amorphous InGaZnO4 quenched at 270 K/ps, O atom (bonded to 2 Ga and 1 Zn; 3.99 Å from the defect) at interstitial H (charge +1; as a hydroxyl; nearest metals Zn at 2.4 Å, Zn at 2.5 Å, Ga at 2.6 Å, In at 2.8 Å and Zn at 2.8 Å); r2SCAN meta-GGA (remark: not checked against measurements; a learned potential made the glass; includes a lasting rearrangement of the glass; without the cell's charged background, about 0.2 eV higher per unit of positive charge; with the core hole its sign may differ); initial-state O 1s binding-energy shift (relative to its element's mean in the defect-free film) 0.06 eV; initial-state O 1s binding-energy shift (relative to the same atom without the defect) -0.09 eV